HSE12s run on cubic GaCuPdIr in No. 216, at 2.5 GPa (remark: without LO-TO splitting) finished: highest zone-center phonon frequency = 223 cm⁻¹
HSE06 run on trigonal BiAuAs in No. 156 finished: density of states within about 0.2 eV of the Fermi level = 0.453 states/eV per atom, mean Fermi velocity = 9.195 10⁵ m/s